[BEEF-vdW] La3MnFeSb3O14 [R-3m] (remark: doubtful: it includes the strain energy of another functional's geometry): energy of mixing from La3Mn2Sb3O14 and La3Fe2Sb3O14 in the R-3m structure = 10.47 meV/atom